First-principles data

r2SCAN predicts that an In atom (bonded to 4 O; to 5 O without the defect; 3.85 Å from the defect) at an O vacancy (charge +2; the missing O was bonded to 1 In, 1 Ga and 2 Zn; nearest metals Zn at 2.2 Å, In at 2.5 Å, Ga at 2.7 Å, Zn at 3.0 Å and In at 3.5 Å) in amorphous InGaZnO4 (cooled at 3 K/ps) (remark: such values missed their lab check, which had only other elements; a learned potential made the glass; includes a lasting rearrangement of the glass) has a ¹¹⁵In quadrupolar coupling constant C_Q of 226 MHz and a quadrupolar asymmetry of 0.31.